compound  case  theory  remark  result
(-111) surface of monoclinic HfO₂, originally clean, then Br-substituted (O replaced by 2 Br, 0.8 per nm²)  recoil ejection of HfBr2 from the surface, kick along the outward normal to the group HfBr2 as a whole with ligands that it shared with its neighbours, which has 5 Hf-O and 3 Br-Hf bonds to the surface and whose Hf lies 1.98 Å below the highest atom, 1.31 nm² cell at 0 K, one trajectory after a recoil of 18.18 eV  r²SCAN molecular dynamics  -  polar angle of the HfBr₂O flight direction upon escape from the surface 46 °; surface-parallel component of the HfBr₂O translational energy at escape 1.13 eV; E_kin (rot. + vib.) of the outgoing HfBr₂O as it escapes the surface 1.47 eV; slab KE as the HfBr₂O fragment clears the surface 2.16 eV; displacement of the most displaced slab atom as the departing HfBr₂O clears the surface 1.06 Å
HF-treated Si(111) (starting termination of one H per top Si, uptake of 1.7 HF per nm²)  recoil ejection of Si from the surface, kick along the outward normal to the Si atom and not to its ligands, which has 1 Si-Si, 2 Si-F and 1 Si-H bonds to the surface or its ligands and lies 0.65 Å below the highest atom, 1.15 nm² cell at 0 K, one trajectory after a recoil of 5.19 eV  r²SCAN molecular dynamics  may be off, as the trajectory didn't conserve energy well  polar angle of the SiHF₂ flight direction upon escape from the surface 18 °; surface-parallel component of the SiHF₂ translational energy at escape 0.04 eV; E_kin (rot. + vib.) of the outgoing SiHF₂ as it escapes the surface 1.63 eV; slab KE as the SiHF₂ fragment clears the surface 0.17 eV; displacement of the most displaced slab atom as the departing SiHF₂ clears the surface 0.14 Å